[HSE06] As on Ga's site with added H near the interface of Al2O3 on As-terminated In0.5Ga0.5As(001), 8.3 Å into the In0.5Ga0.5As from interface 1, the upper As-terminated (001) face of In0.5Ga0.5As against Al2O3 (remark: one site in one model; one charge is only metastable; this method missed its lab check): thermodynamic charge-state transition energy (0/-1) from the valence band top of In0.5Ga0.5As = 0.63 eV